First-principles data

Compound; Space group; Case; Method; Remark; top zone-centre optical mode [cm^-1]
MgZnO2; P-3m1; -1.2% uniaxial strain along [11-20]; PBEsol; without LO-TO splitting; 647